First-principles data

compound, symmetry, system, method, remark, result, observed
orthorhombic Pd5Zn3, "Cmmm, no. 65", +1.5% biaxial strain parallel to (010), r2SCAN, -, volume 14.5 Å³/atom, -
MgNbFe2, Fm-3m, -, r2SCAN, -, formation energy 0.25 eV/atom, -
BaSrH2Br4, P1, P1 order with 58% unlike pairs, r2SCAN, -, formation energy -1.93 eV/atom, -
rhombohedral HgIn4P4Se, "R3m, no. 160", -, TPSS, -, electron effective mass 0.04 m_e, -
monoclinic Ga6AlN2As5, "Cm, no. 8", uniaxial strain ∥ [010]: -3.6%, HSE06, -, calculated band gap 0.56 eV, -
monoclinic ordered Al2Te1.5Se1.5, "Cm, no. 8", -, HSE06, -, mean distance from the Se site to its 3 nearest neighbours 2.441 Å, -
rhombohedral PtHgF6, "R-3, no. 148", uniaxial strain ∥ [0001]: +1.6%, DD-RSH-CAM, -, calculated band gap 6.09 eV, -
TiNi6Ga, P4/mmm, +1.8% shear strain between [100] and [001], r2SCAN, -, calculated band gap 0.00 eV, -
tetragonal ordered Ta0.75Nb0.25Mo, "P4/mmm, no. 123", -, mBEEF, -, formation energy -0.19 eV/atom, -
K3Rb2AuO2Te, P-4m2, -, r2SCAN+D3(BJ)-ATM, -, volume 30.9 Å³/atom, -
tetragonal Y2Co3RuGe4, "P-4m2, no. 115", -, SCAN, doubtful, density of states within about 0.2 eV of the Fermi level 0.451 states/eV per atom, -
Pb7Se3Te4, R-3m, "+1.6% uniaxial strain along [0001], other dimensions held", GFN1-xTB (tight binding), -, "energy relative to the unstrained cell 2.664 meV/atom; uniaxial stress, positive in tension 1.873 GPa", -
Pb2Mg5S4Se3, R3m, -, HSEsol, -, calculated smallest direct gap 1.662 eV, -
monoclinic Hf2Zr2RuRh3, "Pm, no. 6", "Amm2 ordering, 20% unlike pairs", r2SCAN, -, lattice constant a 3.285 Å; lattice constant b 4.396 Å; lattice constant c 9.958 Å; density 11.11 g/cm³; mean distance to the nearest neighbour 2.685 Å, -
tetragonal Cr2Pt9Cu, "I4/mmm, no. 139", "I4/mmm ordering, 67% unlike pairs", MACE-MPA-0 (machine-learned potential), -, volume 15.0 Å³/atom, -
tetragonal Pb4HgS3Se2, "I4/mmm, no. 139", -, MACE-MPA-0 (machine-learned potential), -, formation energy -0.44 eV/atom, -
α-Zn3P2, P42/nmc, -, evGW0@r2SCAN, -, calculated band gap 1.06 eV, "band gap 1.5 eV (tetragonal, direct)"
tetragonal Pt4CuZn3, "I4/mmm, no. 139", +1.5% biaxial strain parallel to (110), r2SCAN, -, strain normal to the (110) plane -1.231 %, -
La2Lu2In2O, I4/mmm, -, r2SCAN, -, formation energy -1.35 eV/atom, -
tetragonal CrIr4, "I4/m, no. 87", at the lattice parameters of CrCo4, r2SCAN, -, density of states within about 0.2 eV of the Fermi level 0.603 states/eV per atom, -
β-O, R-3m, at 1.5 GPa, r2SCAN+D3(BJ)+SOC, -, magnetic moment 1.00 μB/atom, -
Pd4Co4Si3Ge, I4mm, on the lattice of Pd4Pt4Si3Ge, optB88-vdW, -, magnetic moment 0.00 μB/atom, -
WHfSSe2Te, P3m1, -, r2SCAN+rVV10, -, volume 23.3 Å³/atom, -
cubic ZrMnCoSn, "F-43m, no. 216", -, PET-OMat-S (machine-learned potential), -, shear modulus (Hill average) 85.89 GPa; Young's modulus (Hill average) 216.0 GPa; elastic constant C11 267.5 GPa; elastic constant C12 88.72 GPa; elastic constant C44 83.65 GPa; Poisson's ratio (Hill average) 0.257, -
cubic NiSeO, "P213, no. 198", -, BEEF-vdW, -, calculated band gap 0.00 eV, -
ZnSiPBi, Cc, -, r2SCAN, -, lowest optical phonon at the zone centre (negative if imaginary) 57.48 cm⁻¹, -
monoclinic SiIBr2, "C2/m, no. 12", at the lattice parameters of GeIBr2, LDA, -, calculated smallest direct gap 3.503 eV, -
TiNb2S2Se4, P3m1, -, vdW-DF3-opt1, -, calculated band gap 0.00 eV, -
TiVO4, I41md, -1% uniaxial strain along [100], MACE-MPA-0 (machine-learned potential), -, "energy relative to the unstrained cell 0.957 meV/atom; uniaxial stress, positive in tension -3.057 GPa", -
trigonal HgPbSe, "P3m1, no. 156", -, r2SCAN, -, elastic Debye temperature 103.5 K, -
Al2Y3, P4/mmm, at 6 GPa, PBEsol, -, density of states within about 0.2 eV of the Fermi level 0.642 states/eV per atom, -
monoclinic InNbO4 (indium niobate), "P2/c, no. 13", -, HSE06+BSE, -, binding energy of the lowest direct exciton 0.545 eV; energy of the lowest bright exciton 4.457 eV; refractive index at 589 nm with excitons 2.326, -